{"formula": "Li2Mn4CdAs4", "sg": "Pmm2", "xc": "r²SCAN", "crystal density [g/cm^3]": 4.73, "energy above the convex hull of competing phases [meV per atom]": -13, "E_coh per atom [eV per atom]": 3.14}